First-principles data

| formula | symmetry | theory | result |
|---|---|---|---|
| Sr₃Ag₂Au₉ | #71 | r²SCAN | ⟨q_Bader⟩(Sr) 1.48 e; ⟨q_Bader⟩(Ag) 0.08 e; ⟨q_Bader⟩(Au) -0.51 e |
| Zr₃RhZn₂ | #123 | r²SCAN | ⟨q_Bader⟩(Zr) 1.27 e; ⟨q_Bader⟩(Rh) -1.70 e; ⟨q_Bader⟩(Zn) -1.06 e |
| SrRh₃As₂ | #12 | r²SCAN | ⟨q_Bader⟩(Sr) 1.38 e; ⟨q_Bader⟩(Rh) -0.29 e; ⟨q_Bader⟩(As) -0.25 e |
| Cs₂MgCd₂Se₄ | #12 | r²SCAN+rVV10 | ⟨q_Bader⟩(Cs) 0.78 e; ⟨q_Bader⟩(Mg) 1.67 e; ⟨q_Bader⟩(Cd) 0.72 e; ⟨q_Bader⟩(Se) -1.17 e |
| SrCoIn4 | Cmcm | r²SCAN | ⟨q_Bader⟩(Sr) 1.33 e; ⟨q_Bader⟩(Co) -0.45 e; ⟨q_Bader⟩(In) -0.22 e |
| CsHgSbCl₆ | #149 | r²SCAN+rVV10 | ⟨q_Bader⟩(Cs) 0.90 e; ⟨q_Bader⟩(Hg) 0.98 e; ⟨q_Bader⟩(Sb) 1.71 e; ⟨q_Bader⟩(Cl) -0.60 e |
| La₂Mo₂Ge₂C | #12 | r²SCAN | ⟨q_Bader⟩(La) 1.50 e; ⟨q_Bader⟩(Mo) 0.37 e; ⟨q_Bader⟩(Ge) -1.07 e; ⟨q_Bader⟩(C) -1.61 e |
| MnIr₄Al₅ | #123 | r²SCAN | ⟨q_Bader⟩(Mn) -0.59 e; ⟨q_Bader⟩(Ir) -2.38 e; ⟨q_Bader⟩(Al) 2.02 e |
| La3FeZn | C2/m | r²SCAN | ⟨q_Bader⟩(La) 0.77 e; ⟨q_Bader⟩(Fe) -1.04 e; ⟨q_Bader⟩(Zn) -1.27 e |
| C₁₂H₁₀Br₂O₃ | #2 | r²SCAN+rVV10 | ⟨q_Bader⟩(C) 0.24 e; ⟨q_Bader⟩(H) 0.08 e; ⟨q_Bader⟩(O) -1.15 e; ⟨q_Bader⟩(Br) -0.09 e |
| Co₃MnN₄ | #121 | r²SCAN | ⟨q_Bader⟩(Co) 1.11 e; ⟨q_Bader⟩(Mn) 1.49 e; ⟨q_Bader⟩(N) -1.21 e |
| AuAsTe | #2 | r²SCAN+rVV10 | ⟨q_Bader⟩(Au) -0.20 e; ⟨q_Bader⟩(As) 0.10 e; ⟨q_Bader⟩(Te) 0.10 e |
| Ba2ThS4 | Pbam | r²SCAN+rVV10 | ⟨q_Bader⟩(Ba) 1.48 e; ⟨q_Bader⟩(Th) 2.39 e; ⟨q_Bader⟩(S) -1.34 e |
| Y₃Rh₂IrZn₃ | #189 | r²SCAN | ⟨q_Bader⟩(Y) 1.66 e; ⟨q_Bader⟩(Rh) -1.65 e; ⟨q_Bader⟩(Ir) -1.60 e; ⟨q_Bader⟩(Zn) -0.03 e |
| BaPdSn₂Si | #107 | r²SCAN | ⟨q_Bader⟩(Ba) 1.25 e; ⟨q_Bader⟩(Pd) -0.91 e; ⟨q_Bader⟩(Sn) 0.04 e; ⟨q_Bader⟩(Si) -0.42 e |
| YPu3Te4 | Cmmm | r²SCAN+rVV10 | ⟨q_Bader⟩(Y) 1.71 e; ⟨q_Bader⟩(Pu) 1.31 e; ⟨q_Bader⟩(Te) -1.41 e |
| NiPd₄Ag₂ | #65 | r²SCAN | ⟨q_Bader⟩(Ni) 0.36 e; ⟨q_Bader⟩(Pd) -0.13 e; ⟨q_Bader⟩(Ag) 0.08 e |
| KEuHgBi | #216 | r²SCAN+rVV10 | ⟨q_Bader⟩(K) 0.70 e; ⟨q_Bader⟩(Eu) 1.28 e; ⟨q_Bader⟩(Hg) -0.55 e; ⟨q_Bader⟩(Bi) -1.44 e |
| zinc orthotellurate | #15 | r²SCAN | ⟨q_Bader⟩(Zn) 1.37 e; ⟨q_Bader⟩(Te) 3.43 e; ⟨q_Bader⟩(O) -1.26 e |
| ScZr5In2 | Pbam | r²SCAN | ⟨q_Bader⟩(Sc) 1.19 e; ⟨q_Bader⟩(Zr) 0.40 e; ⟨q_Bader⟩(In) -1.59 e |
| MgPd₂Au | #123 | r²SCAN | ⟨q_Bader⟩(Mg) 1.63 e; ⟨q_Bader⟩(Pd) -0.49 e; ⟨q_Bader⟩(Au) -0.65 e |
| κ-Zr₉Mo₄P | - | r²SCAN | ⟨q_Bader⟩(Zr) 0.83 e; ⟨q_Bader⟩(Mo) -1.34 e; ⟨q_Bader⟩(P) -2.11 e |
| La₄CoO₈ | #15 | r²SCAN+U | ⟨q_Bader⟩(La) 2.11 e; ⟨q_Bader⟩(Co) 1.58 e; ⟨q_Bader⟩(O) -1.25 e |
| NiTiVS₄ | #8 | r²SCAN | ⟨q_Bader⟩(Ni) 0.81 e; ⟨q_Bader⟩(Ti) 1.77 e; ⟨q_Bader⟩(V) 1.44 e; ⟨q_Bader⟩(S) -1.00 e |